Formula; Space group; Theory; εs
orthorhombic Lu2CaS4; Pnma; DFT-r2SCAN; 15